Calculated properties

Within TPSS, wurtzite indium nitride (pressure: 4.5 GPa) is found to have a calculated VBM–CBM gap of 0.0 eV. In the lab, InN (P63mc) at ambient pressure shows a band gap of 0.7 eV (300 K, direct).

Within PET-OMat-S (machine-learned potential), ScPt2In (Fm-3m) is found to have an atomic volume of 18 Å³/atom.

Nb (niobium) (No. 229) (-3% uniaxial deformation along [110], cell otherwise fixed) was studied in GFN1-xTB (tight binding), where its E_strain equals 7.357 meV per atom and its uniaxial tensile stress (negative in compression) equals -5.420 GPa.

CsCl-type InLa (No. 221) was studied in WC, where its near-Fermi-level density of states (DOS, window half-width ≈ 0.2 eV) equals 0.602 states/eV per atom and its ⟨vF⟩ equals 3.297 10⁵ m/s.